First-principles data

1. Ga3Al3TeSe2S3 (P31m), -2% biaxial strain in the (0001) plane: HSE06+D3(BJ) (remark: without LO-TO splitting) top optical phonon 453 cm-1
2. In3Al3Sb2As4 (P3m1), -3% biaxial strain in the (11-20) plane: MACE-MPA-0 (machine-learned potential) (remark: without LO-TO splitting) top optical phonon 358 cm-1
3. 2H-VSe2: rVV10 (remark: without LO-TO splitting) top optical phonon 319 cm-1
4. SrY2F8 (C2/m), -1% uniaxial strain along [001]: PBEsol (remark: without LO-TO splitting) top optical phonon 452 cm-1
5. ordered In0.75Al0.25N (Amm2): r2SCAN (remark: without LO-TO splitting) top optical phonon 640 cm-1
6. TaVPt6 (Cmmm), +2.4% biaxial strain in the (001) plane: HSE06 (remark: without LO-TO splitting) top optical phonon 209 cm-1
7. BeAg2GeS4 (I-4): PET-MAD-S 1.6 (machine-learned potential) (remark: without LO-TO splitting) top optical phonon 519 cm-1
8. Mn2N (P63/mmc), +2.4% biaxial strain in the (0001) plane: HSE06 (remark: without LO-TO splitting) top optical phonon 609 cm-1
9. Rb2HgF5 (P4/mmm): LDA (remark: without LO-TO splitting) top optical phonon 529 cm-1
10. CsAuHgTe2 (Cmme): PBEsol (remark: without LO-TO splitting) top optical phonon 197 cm-1
11. Al3GaO6 (Pc): PBEsol (remark: without LO-TO splitting) top optical phonon 767 cm-1
12. Lu2AsBi (R-3m), +2.4% biaxial strain in the (0001) plane: HISS (remark: without LO-TO splitting) top optical phonon 156 cm-1